Crystal & Space group & Theory & Remark & Result \\
\hline
V$_{2}$O$_{2}$N & C2/m, no. 12 & r²SCAN & - & largest atom-resolved magnetic moment 1.57 Bohr magnetons; volume magnetization μ$_{0M}$ 0.65 T; unsigned degree of spin polarisation at E$_{F}$ 100 %; energy of the lowest non-ferromagnetic order relative to the ferromagnetic state 10 meV per magnetic atom \\
Rb4PdZnSb2 & C2/m & HSE & - & theoretical direct band gap 1.71 eV \\
ZnCu$_{2}$Mn & F$\bar{4}$3m, no. 216 & r²SCAN & - & magnetic moment 0.96 Bohr magnetons per atom \\
UNa$_{2}$F$_{6}$ & C2/m, no. 12 & r²SCAN+U & the magnetic order is undecided & largest atom-resolved magnetic moment 1.65 Bohr magnetons; volume magnetization μ$_{0M}$ 0.11 T; energy of the lowest non-ferromagnetic order relative to the ferromagnetic state 0.0 meV per magnetic atom \\
Re$_{6}$Cd$_{2}$O$_{3}$N$_{9}$ & R3, no. 146 & r²SCAN & - & ΔH$_{f}$ -0.31 eV atom⁻¹ \\
KPt5Si3 & Cmcm & r²SCAN & - & volume per atom 17.5 Å³ per atom \\
Zn$_{2}$CrSr$_{2}$As$_{2}$O$_{2}$ & I4/mmm, no. 139 & r²SCAN & - & energy of antiparallel relative to parallel spins with identical cell and atomic positions -119.7 meV per magnetic atom; Δ(E_↑↓ − E_↑↑) per 1% increase in cell volume 3.27 meV per magnetic atom; excess volume ΔV/V of the FM configuration over the antiparallel configuration 0.46 %; moment magnitude with parallel spin alignment relative to that with antiparallel alignment 1.02; magnitude of the change in the energy difference between parallel and antiparallel spin configurations on 1% volume expansion 3.27 meV per magnetic atom; absolute volumetric strain at which the two magnetic states would have equal energy 36.3 % \\
La2Mn3O6 & P-1 & r²SCAN+U & - & largest atom-resolved magnetic moment 4.20 Bohr magnetons; volume magnetization μ$_{0M}$ 0.00 T; energy of the lowest non-ferromagnetic order relative to the ferromagnetic state -43 meV per magnetic atom \\
TbGaF6 & Fm-3m & GGA-PBE & 4f moments left out & magnetic moment 0.00 Bohr magnetons per atom \\
NbScGe & Pnma, no. 62 & r²SCAN & - & theoretical electronic band gap 0.00 eV \\
Fe$_{2}$Co$_{2}$Cs$_{4}$O$_{9}$ & P$\bar{3}$, no. 147 & r²SCAN & - & largest atom-resolved magnetic moment 3.33 Bohr magnetons; volume magnetization μ$_{0M}$ 0.00 T; energy of the lowest non-ferromagnetic order relative to the ferromagnetic state -574 meV per magnetic atom \\
GdI$_{2}$Br & C2/m, no. 12 & r²SCAN+rVV10 & - & largest atom-resolved magnetic moment 6.98 Bohr magnetons; volume magnetization μ$_{0M}$ 0.00 T; energy of the lowest non-ferromagnetic order relative to the ferromagnetic state -1 meV per magnetic atom \\
WRuN$_{2}$ & R3m, no. 160 & rev-vdW-DF2 & - & magnetic moment 0.00 Bohr magnetons per atom \\
Th2VS5 & C2/c & r²SCAN & - & theoretical volume deformation potential a$_{V}$ of the bandgap 2.75 eV; bandgap shift per unit pressure -30.6 meV per GPa; theoretical dE_g^dir/d ln V 2.75 eV; relative change in magnetic moments Δm/m at ΔV/V = +1% 0.25 % \\
PdCdTl$_{2}$Cl$_{6}$ & I4/mmm, no. 139 & r²SCAN & - & density 5.13 g/cm3; signed distance to the hull of all other phases (positive above) 73 meV per atom; cohesive energy of the solid 2.76 eV atom⁻¹ \\
Mn$_{5}$Rb$_{2}$O$_{9}$ & P$\bar{3}$m1, no. 164 & r²SCAN+U & - & volume per atom 13.7 Å³ per atom \\